Calculated properties

- MnFeW2P4 (P-3m1), 1 + 1 superlattice: PET-OMat-S (machine-learned potential) volume per atom 13.5 Å³/atom
- Al2Pt2Co2TiTa (P2/m), (2,2) superlattice: MACE-MPA-0 (machine-learned potential) incompressibility 201 GPa
- SnCeO4 (P4/nmm), (2,2) superlattice: MS-PBEl volume per atom 12.3 Å³/atom
- W6MoNb (Pmmm), (1,1) superlattice: r2SCAN meta-GGA enthalpy of formation -0.03 eV/atom
- ZnMnSr2O2Se2 (P3m1): rSCAN total magnetic moment per atom 0.62 Bohr magnetons per atom
- Al3PtCo2 (P4/mmm): DFT (PBEsol) θD from elastic constants 491.2 K
- HfTiNb4 (C2/m), 2 + 2 superlattice: r2SCAN meta-GGA ρ 8.946 g/cm^3, avg. NN distance rNN 2.751 Å, cell length a 13.53 Å, b lattice parameter 3.363 Å, c lattice constant 9.756 Å, β angle of the conventional unit cell 90.16 deg
- K2BiSbS2Te2 (Pm), 1 + 1 superlattice: MACE-MPA-0 (machine-learned potential) incompressibility 23 GPa
- PNBr2 (Cmc2_1): PET-MAD-S 1.6+D3(BJ) (machine-learned potential) enthalpy of formation -0.56 eV/atom
- cubic NbCaO3: HSE06 hybrid DFT calculated energy band gap 0.00 eV
- MoAsP (Pca2_1), (2,2) superlattice: HSE06 hybrid DFT density of electronic states g(E) within roughly 0.4 eV on either side of the Fermi level 0.134 states/eV per atom
- FeCoYSiGe (P-4m2), (1,1) superlattice: PET-OMat-S (machine-learned potential) volume per atom 15.4 Å³/atom
- Al2IrCoBe8 (P-4m2), (2,2) superlattice: DFT (PBEsol) enthalpy of formation -0.47 eV/atom
- In6AuAgLa2 (P4mm), (1,1) superlattice: PET-OMAD-S (machine-learned potential) VRH shear modulus G 17.84 GPa, isotropic Young's modulus in the Voigt–Reuss–Hill (VRH) scheme 48.89 GPa, ν_VRH 0.370, isotropic aggregate VP 3.198 km/s, isotropic aggregate VS 1.452 km/s, θD from elastic constants 166.8 K
- Ga2InAsPSb (Pmn2_1), (2,2) superlattice: r2SCAN meta-GGA ρ 5.230 g/cm^3, avg. NN distance rNN 2.479 Å, cell length a 12.56 Å, b lattice parameter 8.287 Å, c lattice constant 5.880 Å, mean separation ⟨d⟩ between arsenic and its 4 closest neighbors 2.524 Å
- Co2AsTe2, 2D form: rVV10 density of electronic states g(E) within roughly 0.2 eV on either side of the Fermi level 0.613 states/eV per atom